{"formula": "the gas-phase dissociation NiBr⁺ → Ni⁺ + Br", "xc": "ωB97M-V//ωB97X-D3(BJ)", "remark": "not checked against measurements; includes a large, rough spin-orbit shift; a ground state's spin is unsure", "dissociation energy at 0 K [eV]": 1.94}